{"compound": "θ-alumina", "space_group": "C2/m", "system": "v_{Al}–v_{O} complex, charge +2, spin 3/2, on the Al site with 4 O at a mean 1.77 Å and the O site with 3 Al at a mean 1.83 Å, about Cs symmetry, nucleus: Al with 4 O at 1.76 to 1.79 Å, 5.98 Å from the atom with the most spin, mean of 2 alike", "method": "HSE06 hybrid DFT", "remark": "the ground state is unsure; the isotropic part lacks core polarization", "isotropic ²⁷Al hyperfine coupling a [MHz]": -4.69, "axial ²⁷Al hyperfine coupling b (A∥ = a + 2b) [MHz]": 0.34}
{"compound": "wurtzite aluminum nitride", "space_group": "P6_3mc", "system": "v_{Al}–H_{i} complex, charge 0, spin 1, about Cs symmetry, nucleus: Al with 4 N at 1.84 to 1.92 Å, 4.55 Å from the atom with the most spin", "method": "PBEsol on HSE06 geometries", "remark": "the isotropic part lacks core polarization", "isotropic ²⁷Al hyperfine coupling a [MHz]": -5.48, "axial ²⁷Al hyperfine coupling b (A∥ = a + 2b) [MHz]": 0.64}